DFT results

According to DD-RSH-CAM, Gd on Mg's site in MgZn3Se4 (P-43m) (an ordered alloy) has a distance from the Gd atom to its nearest neighbour, Se (charge +1) of 2.72 Å and a displacement of the Gd atom from the lattice site (charge +1) of 0.01 Å.